Calculated properties

- amorphous SiO2 bearing 4.1 OH groups per square nanometer, C atom (in C16H41HfN4; bonded to 3 H and C; C-C 1.53 Å; one of 7 alike) of reacted Hf(NEt2)4 (turned into C16H41HfN4 (with H from the slab, on O)), surface concentration Γ = 0.34 nm⁻²: PBEsol ΔSCF on r2SCAN+rVV10 geometries (remark: its lab check passed, but had no case like this; one small patch, and a learned potential made the glass; the surface is metastable, as it has a lower form; other products may be lower) C 1s core ionization energy (relative to the vacuum level of the surface with no adsorbate, calibrated using one experimental peak) 290.23 eV
- hydrogen-passivated Si(100)-2×1 surface with a single H on every dimer atom, C atom (in C10H24MoN3; bonded to N and 3 C; one of 2 alike) of the adsorbed product of the step Si-H* + Mo(NtBu)2(NMe2)2 → Si-Mo(NtBu)2(NMe2)* + HNMe2, surface concentration Γ = 0.85 nm⁻²: PBEsol ΔSCF on r2SCAN+rVV10 geometries (remark: its lab check passed, but had no case like this; the product may have lower forms) C 1s core ionization energy (relative to the vacuum level of the surface with no adsorbate, calibrated using one experimental peak) 290.82 eV
- amorphous HfO2 bearing 6.7 OH groups per square nanometer, C atom (in C2F3O2; bonded to 2 O and C) of reacted CF3COOH (split into C2F3O2 (on Hf) and H (on O)), surface concentration Γ = 0.84 nm⁻²: r2SCAN ΔSCF on r2SCAN+rVV10 geometries (remark: its lab check passed, but had no case like this; one small patch, and a learned potential made the glass; other products may be lower; less sure, as electrons probably drifted into a level that the hole pulls down) C 1s core ionization energy (relative to the vacuum level of the surface with no adsorbate, calibrated using one experimental peak) 293.59 eV
- gaseous trimethylaluminium (AlMe3), C atom (bonded to 3 H and Al; one of 3 alike), free gas-phase molecule: PBEsol ΔSCF on r2SCAN+rVV10 geometries (remark: its lab check passed, but lacked some of these elements) C 1s core-electron binding energy (CEBE) relative to vacuum after calibration to a single measured line 289.54 eV, C 1s BE shift from C with 4 bonded H neighbors in CH4 vapor -1.30 eV
- gaseous 1-methoxy-2-methyl-2-propanol (Hmmp), C atom (bonded to 3 H and O), free gas-phase molecule: r2SCAN ΔSCF on r2SCAN+rVV10 geometries C 1s core-electron binding energy (CEBE) relative to vacuum after calibration to a single measured line 292.32 eV, C 1s BE shift from C with 4 bonded H neighbors in CH4 vapor 1.47 eV, initial-state term of ΔE_B(C 1s) relative to C attached to 4 H in CH4 gas 1.90 eV, final-state component ΔE_final of the C 1s shift from C bonded to 4 H in CH4 gas -0.43 eV
- O(2×2)/Ru(0001) surface with hcp-site O at 1/4 ML coverage, C atom (bonded to 2 H and 2 C; one of 2 alike) of intact adsorbed BuOH, surface concentration Γ = 0.99 nm⁻²: PBEsol ΔSCF on r2SCAN+rVV10 geometries (remark: its lab check passed, but had no case like this; the hole is probably overscreened in this small cell) C 1s binding energy (referenced to the Fermi level, calibrated to one measured line) 284.56 eV
- Mo(110)-(2×1)-O (θ = 1/2, 3-fold hollow sites), C atom (bonded to O and Ru, and to 3 Mo of the surface) of intact adsorbed RuCpEt(CO)2, surface concentration Γ = 0.89 nm⁻²: r2SCAN ΔSCF on r2SCAN+rVV10 geometries (remark: its lab check passed, but had no case like this) C 1s binding energy (referenced to the Fermi level, calibrated to one measured line) 285.19 eV
- gaseous tris(methylcyclopentadienyl)yttrium (Y(MeCp)3), C atom (bonded to 3 C and Y; one of 3 alike), isolated molecule: r2SCAN ΔSCF on r2SCAN+rVV10 geometries (remark: its lab check passed, but lacked some of these elements) C 1s core-electron binding energy (CEBE) relative to vacuum after calibration to a single measured line 289.73 eV, C 1s BE shift from C with 4 bonded H neighbors in CH4 vapor -1.11 eV, initial-state term of ΔE_B(C 1s) relative to C attached to 4 H in CH4 gas 0.70 eV, final-state component ΔE_final of the C 1s shift from C bonded to 4 H in CH4 gas -1.81 eV
- clean (0001)-oriented α-Al2O3 surface, C atom (bonded to 3 H and C; C-C 1.52 Å; one of 3 alike) of intact adsorbed W(NtBu)2(NMe2)2, surface concentration Γ = 0.73 nm⁻²: PBEsol ΔSCF on r2SCAN+rVV10 geometries (remark: its lab check passed, but had no case like this) C 1s core ionization energy (relative to the vacuum level of the surface with no adsorbate, calibrated using one experimental peak) 290.15 eV
- clean W(110), C atom (bonded to 2 C and N, and to W of the surface) of intact adsorbed aniline, surface concentration Γ = 0.88 nm⁻²: RPBE ΔSCF on r2SCAN+rVV10 geometries (remark: its lab check passed, but had no case like this) C 1s binding energy (referenced to the Fermi level, calibrated to one measured line) 285.78 eV
- bare RuAl(110) surface, C atom (in CF; bonded to F, and to 2 Ru of the surface) of reacted CF2 (split into CF (on Ru) and F (on Al)), surface concentration Γ = 1.00 nm⁻²: RPBE ΔSCF on r2SCAN+rVV10 geometries (remark: its lab check passed, but had no case like this; other products may be lower) C 1s binding energy (referenced to the Fermi level, calibrated to one measured line) 285.46 eV
- (0001) face of beta-Si3N4 bearing 6.0 NH2 and 6.0 NH species per square nanometre, C atom (in C7H9Ru; bonded to 2 H and 2 C) of the adsorbed product of the step N-H* + Ru(EtCp)2 → N-Ru(EtCp)* + EtCpH, surface concentration Γ = 0.67 nm⁻²: PBEsol ΔSCF on r2SCAN+rVV10 geometries (remark: its lab check passed, but had no case like this; the product may have lower forms) C 1s core ionization energy (relative to the vacuum level of the surface with no adsorbate, calibrated using one experimental peak) 289.36 eV
- hydroxylated wz-ZnO(0001) (5.6 μ-OH nm⁻²), C atom (in C2H5S; bonded to 3 H and C) of the adsorbed product of the step OH* + EtSH → SEt* + H2O, surface concentration Γ = 0.92 nm⁻²: PBEsol ΔSCF on r2SCAN+rVV10 geometries (remark: its lab check passed, but had no case like this; the slab has an unscreened polarization field; the slab's own field lowers the top's lines by roughly 0.2 eV against the substrate's; the product may have lower forms) C 1s core ionization energy (relative to the vacuum level of the surface with no adsorbate, calibrated using one experimental peak) 288.77 eV
- gaseous (2,4-dimethylpentadienyl)(ethylcyclopentadienyl)ruthenium (Ru(EtCp)(dmpd)), C atom (bonded to 2 H, C and Ru; one of 2 alike), free gas-phase molecule: HSE06 ΔSCF on r2SCAN+rVV10 geometries (remark: its lab check passed, but lacked some of these elements) C 1s core-electron binding energy (CEBE) relative to vacuum after calibration to a single measured line 289.07 eV, C 1s BE shift from C with 4 bonded H neighbors in CH4 vapor -1.77 eV
- Ir(111) surface with a 1/4 ML (2×2) oxygen overlayer in fcc hollow sites, C atom (bonded to 3 H and Si; C-Si 1.90 Å) of intact adsorbed SiMe4, surface concentration Γ = 0.98 nm⁻²: RPBE ΔSCF on r2SCAN+rVV10 geometries (remark: its lab check passed, but had no case like this) C 1s binding energy (referenced to the Fermi level, calibrated to one measured line) 283.18 eV
- bare AlN(10-10) surface, C atom (bonded to H, N and C; one of 2 alike) of intact adsorbed pyridine, surface concentration Γ = 1.08 nm⁻²: HSE06 ΔSCF on r2SCAN+rVV10 geometries (remark: its lab check passed, but had no case like this; less sure, as electrons probably drifted into a level that the hole pulls down) C 1s core ionization energy (relative to the vacuum level of the surface with no adsorbate, calibrated using one experimental peak) 291.36 eV
- bare TiN(100) surface, C atom (in C4F6; bonded to 2 F and 2 C; one of 2 alike) of reacted octafluorocyclobutane (split into C4F6 (on Ti) and 2 × F (on Ti)), surface concentration Γ = 0.86 nm⁻²: r2SCAN ΔSCF on r2SCAN+rVV10 geometries (remark: its lab check passed, but had no case like this; other products may be lower) C 1s binding energy (referenced to the Fermi level, calibrated to one measured line) 291.19 eV